Computed values

| crystal | space group | system | method | remark | result | measured |
|---|---|---|---|---|---|---|
| HfPdSb | No. 62 | - | r²SCAN | - | α_sol (flat surface) 50 %; plasmonic quality factor −ε_1/ε_2 at 633 nm 0.00; optical reflectivity at a wavelength of 633 nm 48 %; visible light transmittance of a film 10 nm thick 27 % | - |
| Na11Si6As5Te22 | C2 | gap: HSE06, wavelength: 589, thickness: 30 | r2SCAN+rVV10 with independent particles and HSE06's gap, where absorption reaches 1 per μm | by direct transitions alone, 0.12 eV above the indirect gap | optical absorption edge taken at α = 1 μm⁻¹ 1.83 eV | - |
| Cs2BiH | Cmcm | - | r²SCAN | - | calculated Kane energy at the minimum direct band gap 0.00 eV; calculated offset of the absorption edge above E_g 0.40 eV | - |
| LiCa3SnSb | Pmc21 | gap: G0W0, wavelength: 1064, thickness: 500 | r2SCAN with independent particles and G0W0's gap, at long wavelengths | - | zero-frequency IPA refractive index n(0) 3.32; long-wavelength birefringence in the independent-particle approximation 0.021 | - |
| Ca₂BN₂(N₃) | No. 166 | - | r2SCAN, of the electrons alone, at long wavelengths | - | refr. index 1.797; birefringence 0.348 | - |
| ordered In₀.₅Ga₀.₂₅Al₀.₂₅P | No. 121 | - | r2SCAN's bands and phonons, by Fröhlich's formula | - | dimensionless Fröhlich carrier–phonon coupling (greater of α_e and α_h, r²SCAN phonons) 0.30 | - |
| ThZr₂GeO₈ | No. 121 | - | r2SCAN with independent particles and HSE06's gap, at 589 nm | - | real refractive index (589 nm) 2.08 | - |
| Ga₃Te₄Cl | No. 11 | - | r2SCAN+rVV10, averaged at 300 K | - | direction-averaged hole mass 0.58 m₀ | - |
| CrTeCl | No. 156 | - | r2SCAN+rVV10 | the magnetic order is undecided | maximum on-site magnetic moment 3.09 μ_B; magnetic polarization J 0.47 T; lowest energy among non-FM spin configurations, referenced to FM 1 meV per magnetic atom | - |
| LiBaCl₃ | No. 221 | - | time-dependent r2SCAN | - | position of the main maximum of −Im(1/ε) in TD-DFT 24.5 eV | - |
| Pd₃ZnSb₈ | No. 148 | - | r²SCAN | - | α_sol (flat surface) 37 %; plasmonic quality factor −ε_1/ε_2 at 633 nm 0.00; optical reflectivity at a wavelength of 633 nm 61 %; visible light transmittance of a film 10 nm thick 13 % | - |
| Li₂BaBi₂ | No. 139 | wavelength: 633, thickness: 10 | r²SCAN | - | smallest principal value of ħω_p 1.21 eV; energy width ΔE of the transparent range above the lowest plasmon resonance 0.12 eV; optical reflectivity at a wavelength of 633 nm 33 %; plasmonic quality factor −ε_1/ε_2 at 633 nm 0.00; CIELAB lightness 53; a* 13 | - |
| forsterite (Mg2SiO4) | Pnma | - | HSE | - | calculated lowest direct bandgap 6.69 eV; mass per unit volume 3.22 g cm⁻³; formation energy with respect to competing phases -31 meV/atom | band gap = 8.8 eV (forsterite, olivine, approximate), density = 3.2 g/cm³ (forsterite, specific gravity) |
| SrPb2As2 | R-3m | - | HSE | - | HSE06 band gap 0.07 eV | - |
| AgCuSe₂ | No. 115 | - | r²SCAN | - | net spin moment 0.0 μ_B/atom | - |
| Rh₂Te₃ | No. 167 | - | r²SCAN | - | net spin moment 0.0 μ_B/atom | - |